First-principles data

ωB97M-V/SMD//B3LYP-D4 with no outer waters predicts that the aqueous conversion of [Ge(C6H4O2)(OH)2(H2O)] (trigonal bipyramidal, singlet, ligand bound by 2 phenolic O) to [Ge(C6H4O2)(OH)2] (tetrahedral, singlet, ligand bound by 2 phenolic O) (balanced by liquid water; ligand, in any protonation state: catecholate) (remark: not checked against measurements) has a standard Gibbs free energy change at 25 °C of 8.1 kJ/mol.